First-principles data

GaAl3Ba2Te8 (space group #111) by HSE -> density 4.808 g cm⁻³, mean NN distance 2.774 angstrom, lattice constant a 8.612 angstrom, unit-cell parameter c 6.735 angstrom, average distance between Al and its 4 nearest neighbours 2.631 angstrom, average distance between Ga and its 4 nearest neighbours 2.640 angstrom
Ru4CN2O (space group #10) by r²SCAN -> density 9.447 g cm⁻³, mean NN distance 2.099 angstrom, lattice constant a 4.822 angstrom, lattice constant b 3.181 angstrom, unit-cell parameter c 5.642 angstrom, conventional unit cell angle β 110.8 deg
HfPtZn4 (space group P6/mmm) by r²SCAN -> density 11.63 g cm⁻³, mean NN distance 2.597 angstrom, lattice constant a 4.299 angstrom, unit-cell parameter c 5.666 angstrom, mean Pt-site bond distance (CN = 14) 2.824 angstrom
GeSc2SeTe3 (space group #160) by r2SCAN+rVV10 -> density 5.186 g cm⁻³, mean NN distance 2.778 angstrom, lattice constant a 4.022 angstrom, unit-cell parameter c 42.81 angstrom, mean Sc-site bond distance (CN = 6) 2.875 angstrom
AlSe (space group #166) by r2SCAN+D3(BJ) -> density 3.527 g cm⁻³, mean NN distance 2.445 angstrom, lattice constant a 3.751 angstrom, unit-cell parameter c 24.56 angstrom, mean Se-site bond distance (CN = 3) 2.445 angstrom
GaLuO3 (space group #74) by HSE -> density 8.888 g cm⁻³, mean NN distance 2.011 angstrom, lattice constant a 5.326 angstrom, lattice constant b 7.762 angstrom, unit-cell parameter c 5.290 angstrom, mean Ga-site bond distance (CN = 6) 1.979 angstrom [measured: GaLuO3 (phase not stated): density 8.8 g/cm³]
ZrHf2Ca3Sb6 (space group #8) by r²SCAN -> density 6.301 g cm⁻³, mean NN distance 2.983 angstrom, lattice constant a 7.292 angstrom, lattice constant b 12.62 angstrom, unit-cell parameter c 7.824 angstrom, conventional unit cell angle β 108.1 deg
ordered TiS1.25Te0.75 (space group #156) by rVV10 -> density 4.429 g cm⁻³, mean NN distance 2.565 angstrom, lattice constant a 3.564 angstrom, unit-cell parameter c 25.04 angstrom, mean Ti-site bond distance (CN = 6) 2.583 angstrom
In2Al2AsSb3 (space group #5) by r²SCAN -> density 4.953 g cm⁻³, mean NN distance 2.602 angstrom, lattice constant a 13.88 angstrom, lattice constant b 6.248 angstrom, unit-cell parameter c 6.246 angstrom, conventional unit cell angle β 116.4 deg
NbCuB (space group P-62m) by GGA-PBEsol -> density 8.272 g cm⁻³, mean NN distance 2.297 angstrom, lattice constant a 5.867 angstrom, unit-cell parameter c 3.379 angstrom, mean Cu-site bond distance (CN = 12) 2.499 angstrom
InIrS (space group #31) by r²SCAN -> density 10.15 g cm⁻³, mean NN distance 2.415 angstrom, lattice constant a 3.034 angstrom, lattice constant b 5.723 angstrom, unit-cell parameter c 6.387 angstrom, mean In-site bond distance (CN = 6) 2.822 angstrom
La3CoSb (space group Pm-3m) by r²SCAN -> density 6.764 g cm⁻³, mean NN distance 2.855 angstrom, lattice constant a 5.274 angstrom, mean Co-site bond distance (CN = 6) 2.637 angstrom